At the optB88-vdW level, monoclinic ZrHf2STe4Se (#8) (remark: doubtful: it includes the strain energy of another functional's geometry) shows a mixing enthalpy with respect to Cm Hf2ZrSSe5 and Cm Hf2ZrSTe5 of 2.399 meV per atom.